Simulation summary

TASK run on Kr (space group P63/mmc), at 1 GPa finished: calculated direct band gap = 11.43 eV; vs observed: Kr (solid, Fm-3m) at ambient pressure: band gap 11.61 eV